Within r2SCAN, Ru$_4$YCsGe$_2$As$_2$ (P4/mmm, tetragonal) is found to have a density of 7.19 g/cm³, an energy above competing phases of -4 meV/atom, a cohesive energy of 4.97 eV/atom and a states at Fermi level of 0.25 per eV per atom.

Within r2SCAN+rVV10, the B$_2$SO$_6$ (213) surface (I4/m, tetragonal) is found to have an ionization energy of 8.40 eV.

Y$_4$N$_2$Te$_3$ (C2/m, monoclinic) was studied in r2SCAN, where its magnetic moment equals 0.00 μB per atom.

Within HSE06+D3, NaMo2O4F5 (C2) is found to have a volume of 16.9 Å³ per atom.

Within r2SCAN+rVV10, SnSc$_2$Te (I4$_1$/amd, tetragonal) is found to have a bulk modulus of 67 GPa.

Within r2SCAN+rVV10, Mg15OsBr6Cl26 (R-3m) is found to have a density of 2.98 g/cm³, an energy above competing phases of 32 meV/atom and a cohesive energy of 3.63 eV/atom.

Within r2SCAN, Ge$_3$Se$_5$ (Pmmn, orthorhombic) is found to have a volume of 26.1 Å³ per atom.

Within HSE06, Ge$_2$TeI$_2$ (R$\bar{3}$m, rhombohedral) is found to have a calculated band gap of 1.65 eV.